Computed values

With HSE06 + transition-state theory with r2SCAN prefactors, we obtain for H interstitial in amorphous InGaZnO₄ (cooling rate 270 K/ps) (number of atoms: 168, sample index: 2) (remark: a learned potential made the glass; the activation energy is too high, to judge by measurements) an E_a of defect diffusion in charge state +1, 100–400 °C of 1.52 eV and a log10 of the Arrhenius prefactor of the diffusivity in cm²/s for charge +1 between 100 and 400 °C of -1.1.